First-principles data

YMn3Al3GaO12 [R-3], parallel (FM) spin order; SCAN+rVV10; magnetic moment 0.6 μB per atom